Simulation summary

Q: What does r2SCAN give for monoclinic Y2Cu2O5 in C2/m, no. 12?
A: The stiffness matrix element C11 is 189 GPa, the stiffness matrix element C12 is 47.7 GPa, the stiffness matrix element C13 is 95.7 GPa, the stiffness matrix element C22 is 320 GPa, the stiffness matrix element C23 is 165 GPa and the stiffness matrix element C33 is 281 GPa.

Q: What does r2SCAN give for Al11O15N in P1?
A: The stiffness matrix element C24 is -0.8 GPa, the stiffness matrix element C25 is -1.4 GPa, the stiffness matrix element C26 is 0.1 GPa, the stiffness matrix element C34 is 2.4 GPa, the stiffness matrix element C35 is 16.4 GPa and the stiffness matrix element C36 is -2.6 GPa.

Task: estimate the r2SCAN result for rhombohedral BiMg2HfO6 in R3, no. 146.
Answer: stiffness matrix element C15 -3.9 GPa

Task: estimate the r2SCAN+U result for triclinic SmMn(SeO3)2Cl in P-1, no. 2.
Answer: stiffness matrix element C44 26.4 GPa, stiffness matrix element C55 29.9 GPa, stiffness matrix element C66 19.7 GPa, stiffness matrix element C14 5.3 GPa, stiffness matrix element C15 1.6 GPa and stiffness matrix element C16 -1.9 GPa

Task: estimate the r2SCAN result for orthorhombic TlSO3F in Pnma, no. 62.
Answer: stiffness matrix element C11 33.3 GPa, stiffness matrix element C12 22.8 GPa, stiffness matrix element C13 13.1 GPa, stiffness matrix element C22 50.0 GPa, stiffness matrix element C23 16.5 GPa and stiffness matrix element C33 33.6 GPa

Task: estimate the r2SCAN result for orthorhombic Mg8Ir2Pd in Immm, no. 71.
Answer: stiffness matrix element C11 130 GPa, stiffness matrix element C12 71.4 GPa, stiffness matrix element C13 55.6 GPa, stiffness matrix element C22 80.1 GPa, stiffness matrix element C23 76.7 GPa and stiffness matrix element C33 100 GPa

Q: What does r2SCAN give for monoclinic Zr3Fe2Pd2As4 in Pm, no. 6?
A: The stiffness matrix element C11 is 183 GPa, the stiffness matrix element C12 is 93.1 GPa, the stiffness matrix element C13 is 72.5 GPa, the stiffness matrix element C22 is 188 GPa, the stiffness matrix element C23 is 91.3 GPa and the stiffness matrix element C33 is 217 GPa.

Task: estimate the r2SCAN result for orthorhombic Fe3B in Pnma, no. 62.
Answer: stiffness matrix element C11 326 GPa, stiffness matrix element C12 153 GPa, stiffness matrix element C13 145 GPa, stiffness matrix element C22 343 GPa, stiffness matrix element C23 151 GPa and stiffness matrix element C33 356 GPa